formula  space group  case  method  remark  result
(-111)-oriented monoclinic ZrO2 after surface hydroxylation (4.5 × 10¹⁴ OH/cm² in bridging sites)  -  F atom (bonded to Zr of the surface; F-surface Zr 1.99 Å; one of 2 alike) of reacted NF3 (split into NO (with O from the slab, with no bond to the surface) and 3 × F (on Zr)), adsorption density 0.75 nm⁻²  r2SCAN on r2SCAN+rVV10 geometries  other products may be lower  initial-state Bader charge of F (no core hole) -0.74 e; F Bader charge (core-hole state, incl. hole charge) 0.01 e; number of electrons gained by the adsorbate on core-hole formation from Bader analysis, which overestimates the charge transfer 0.22; difference between the highest and lowest initial-state F 1s shifts of like atoms 0.10 eV
α-cristobalite SiO2(101) with 4.9 Q³ silanols/nm²  -  F atom (bonded to B; F-B 1.37 Å; one of 2 alike) of intact adsorbed BF3, adsorption density 0.61 nm⁻²  r2SCAN on r2SCAN+rVV10 geometries  -  initial-state Bader charge of F (no core hole) -0.85 e; F Bader charge (core-hole state, incl. hole charge) -0.01 e; number of electrons gained by the adsorbate on core-hole formation from Bader analysis, which overestimates the charge transfer 0.09; difference between the highest and lowest initial-state F 1s shifts of like atoms 0.10 eV
4H-SiC  -  fluorine-for-carbon substitution neighboring oxygen at an interstitial site, 4H polytype, charge +1, on the C site with 4 Si at 1.89 Å, atom: F with 2 Si at 1.74 to 1.76 Å and 1 O at 2.07 Å, part of the defect  r2SCAN  -  ground-state partial charge on fluorine from Bader analysis -0.95 e
an extra F atom in amorphous Ti35Al15N50  -  in one cell, at the highest saddle of the easiest endless path, with nearby atoms Ti 1.91, Al 1.93, Ti 2.41 Å away  r2SCAN  a learned potential made the glass  Bader charge on F -0.87 e; approximate partial molar volume of fluorine (per atom) 8.0 Å^3; max. displacement u_max of the host atoms (reached by N) 0.89 Å
clean (0001)-oriented α-Al2O3 surface  -  F atom (bonded to B, and to Al of the surface) of intact adsorbed BF3, adsorption density 0.73 nm⁻²  r2SCAN on r2SCAN+rVV10 geometries  partly dissociated, with a bond stretched by over 18%  initial-state Bader charge of F (no core hole) -0.85 e; F Bader charge (core-hole state, incl. hole charge) -0.03 e; number of electrons gained by the adsorbate on core-hole formation from Bader analysis, which overestimates the charge transfer 0.14
bare CoSi2(111), ending in a Si-Co-Si trilayer  -  F atom (in F5W; bonded to W; one of 3 alike) of reacted WF6 (split into F5W (on Co and Si) and F (on Si)), coverage 0.91 per nm²  r2SCAN on r2SCAN+rVV10 geometries  other products may be lower  initial-state Bader charge of F (no core hole) -0.58 e; F Bader charge (core-hole state, incl. hole charge) 0.03 e; number of electrons gained by the adsorbate on core-hole formation from Bader analysis, which overestimates the charge transfer 0.80
amorphous InGaZnO4 with 6.9 OH per nm²  -  F atom (bonded to B; one of 2 alike) of intact adsorbed BF3, coverage 0.86 per nm²  r2SCAN on r2SCAN+rVV10 geometries  one small patch, and a learned potential made the glass; the surface is metastable, as it has a lower form; partly dissociated, with a bond stretched by over 18%; a bond of the surface opens  initial-state Bader charge of F (no core hole) -0.84 e; F Bader charge (core-hole state, incl. hole charge) -0.01 e; number of electrons gained by the adsorbate on core-hole formation from Bader analysis, which overestimates the charge transfer 0.14; difference between the highest and lowest initial-state F 1s shifts of like atoms 0.32 eV
bare C54-TiSi2(001)  -  F atom (in F3S; bonded to S; F-S 1.59 Å; one of 2 alike) of reacted SF6 (split into F3S (on Si) and 3 × F (on Ti)), coverage 0.64 per nm²  r2SCAN on r2SCAN+rVV10 geometries  the thin slab distorts; the surface is metastable, as it has a lower form; other products may be lower  initial-state Bader charge of F (no core hole) -0.67 e; F Bader charge (core-hole state, incl. hole charge) -0.01 e; number of electrons gained by the adsorbate on core-hole formation from Bader analysis, which overestimates the charge transfer 0.74
Si3N4(0001) (β phase, NH2: 6.0 nm⁻², NH: 6.0 nm⁻²)  -  F atom (in ClF, which has no bond to the surface; bonded to Cl; accepting an H bond from N) of reacted ClF3 (split into ClF2 (with no bond to the surface) and F (on N)), adsorption density 0.67 nm⁻²  r2SCAN on r2SCAN+rVV10 geometries  other products may be lower  initial-state Bader charge of F (no core hole) -0.51 e
bare Ru(0001) surface  -  F atom (bonded to Ta, and to Ru of the surface; one of 3 alike) of intact adsorbed TaF5, adsorption density 0.99 nm⁻²  r2SCAN on r2SCAN+rVV10 geometries  -  initial-state Bader charge of F (no core hole) -0.68 e; F Bader charge (core-hole state, incl. hole charge) -0.03 e; number of electrons gained by the adsorbate on core-hole formation from Bader analysis, which overestimates the charge transfer 0.53; difference between the highest and lowest initial-state F 1s shifts of like atoms 0.34 eV
CoSi  P2_13  fluorine at an interstitial site, lowest-energy site, F coordinated by 2 Si and 2 Co  r2SCAN  -  Bader charge on F -0.96 e; F Bader volume 7.6 Å^3
pristine (101) facet of anatase TiO2  -  F atom (in F5Mo; bonded to Mo; F-Mo 1.85 Å) of reacted MoF6 (split into F5Mo (on O and Ti) and F (on Ti)), adsorption density 0.86 nm⁻²  r2SCAN on r2SCAN+rVV10 geometries  other products may be lower  initial-state Bader charge of F (no core hole) -0.55 e; F Bader charge (core-hole state, incl. hole charge) 0.06 e; number of electrons gained by the adsorbate on core-hole formation from Bader analysis, which overestimates the charge transfer 0.38
wurtzite GaN  P63mc  Sn on Ga's site next to interstitial F, charge 0, atom: F with 5 Ga at 2.00 to 2.60 Å, 1 Sn at 2.04 Å and 6 N at 2.30 to 2.48 Å, part of the defect  r2SCAN  -  ground-state partial charge on fluorine from Bader analysis -0.84 e
bare Ir(111) surface  -  F atom (in F5Mo; bonded to Mo; one of 3 alike) of the adsorbed product of the step MoF6 → MoF5* + F*, adsorption density 0.98 nm⁻²  r2SCAN on r2SCAN+rVV10 geometries  the product may have lower forms  initial-state Bader charge of F (no core hole) -0.56 e; F Bader charge (core-hole state, incl. hole charge) 0.03 e; number of electrons gained by the adsorbate on core-hole formation from Bader analysis, which overestimates the charge transfer 0.77; difference between the highest and lowest initial-state F 1s shifts of like atoms 0.11 eV
Pt  Fm-3m  migration of the fluorine interstitial, at the highest-energy saddle point for 3D diffusion, F coordinated by 4 Pt  r2SCAN  run without spin, though r2SCAN would give the crystal moments  Bader charge on F -0.65 e; F Bader volume 7.5 Å^3
bare W(110)  -  F atom (in F5W; bonded to W, and to W of the surface; one of 4 alike) of the adsorbed product of the step WF6 → WF5* + F*, coverage 0.88 per nm²  r2SCAN on r2SCAN+rVV10 geometries  the product may have lower forms  initial-state Bader charge of F (no core hole) -0.68 e; F Bader charge (core-hole state, incl. hole charge) -0.04 e; number of electrons gained by the adsorbate on core-hole formation from Bader analysis, which overestimates the charge transfer 0.66; difference between the highest and lowest initial-state F 1s shifts of like atoms 0.13 eV
Ag  Fm-3m  F interstitial at the (111) ISF  r2SCAN (VASP)  -  QTAIM charge of F at the energetically most favorable site in the fault -0.8 e; minimum F–Ag separation for the most stable site within the fault 2.329 Å; QTAIM charge of F at a site remote from the fault -0.8 e; shortest F–Ag bond length far from the fault 2.321 Å; V_rel (far from the fault) 18.0 Å^3
Ni3Al  Pm-3m  F bound to the Al vacancy, F coordination: 1 Al + 2 Ni, one Ni atom shifted from Ni site to Al site  r2SCAN  run without spin, though r2SCAN would give the crystal moments  Bader charge on F -0.84 e; F Bader volume 9.4 Å^3
beta-Ga2O3 (010) (clean surface)  -  F atom (in C5HF6O2; bonded to C; F-C 1.35 Å; one of 3 alike) of reacted hexafluoroacetylacetone (enol) (split into C5HF6O2 (on Ga and O) and H (on O)), adsorption density 0.73 nm⁻²  r2SCAN on r2SCAN+rVV10 geometries  the surface is metastable, as it has a lower form; other products may be lower  initial-state Bader charge of F (no core hole) -0.67 e; F Bader charge (core-hole state, incl. hole charge) 0.07 e; number of electrons gained by the adsorbate on core-hole formation from Bader analysis, which overestimates the charge transfer 0.16; difference between the highest and lowest initial-state F 1s shifts of like atoms 0.11 eV
fluorinated wurtzite ZnO(0001), with 5.6 bridging F per nm²  -  surface F atom (bonded to 3 Zn; level with the surface's top heavy atom; one of 6 alike)  r2SCAN on r2SCAN+rVV10 geometries  the slab has an unscreened polarization field  initial-state Bader charge of F (no core hole) -0.78 e; F Bader charge (core-hole state, incl. hole charge) -0.04 e
bare monoclinic HfO2(-111)  -  F atom (in C4F5; bonded to C; F-C 1.30 Å; one of 2 alike) of reacted hexafluorobutadiene (split into C4F5 (on Hf and O) and F (on Hf)), coverage 0.76 per nm²  r2SCAN on r2SCAN+rVV10 geometries  other products may be lower  initial-state Bader charge of F (no core hole) -0.63 e; F Bader charge (core-hole state, incl. hole charge) 0.08 e; number of electrons gained by the adsorbate on core-hole formation from Bader analysis, which overestimates the charge transfer 0.15; difference between the highest and lowest initial-state F 1s shifts of like atoms 0.06 eV
HfSiO4  I41/amd  F on O's site next to interstitial H, charge 0, atom: F with 1 Si at 2.10 Å, 2 Hf at 2.17 to 2.25 Å and 6 O at 2.35 to 2.72 Å, part of the defect  r2SCAN  -  ground-state partial charge on fluorine from Bader analysis -0.81 e
Si(111), with one H on each top Si atom  -  F atom (in C5H3F6O2; bonded to C; one of 6 alike) of reacted hexafluoroacetylacetone (enol) (turned into C5H3F6O2 (with H from the slab, on Si)), coverage 0.87 per nm²  r2SCAN on r2SCAN+rVV10 geometries  other products may be lower  initial-state Bader charge of F (no core hole) -0.66 e; F Bader charge (core-hole state, incl. hole charge) 0.07 e; number of electrons gained by the adsorbate on core-hole formation from Bader analysis, which overestimates the charge transfer 0.07; difference between the highest and lowest initial-state F 1s shifts of like atoms 0.30 eV
argutite (GeO2)  -  fluorine-for-oxygen substitution neighboring a nitrogen-for-oxygen substitution, charge 0, atom: F with 3 Ge at 1.97 to 2.08 Å and 1 N at 2.49 Å, part of the defect  r2SCAN  -  ground-state partial charge on fluorine from Bader analysis -0.78 e